Computed values

Ho2NiPt6 (space group R-3m, no. 166) by r2SCAN (remark: the crystal is unstable) → energy liberated on incorporation of O2 10.87 eV per molecule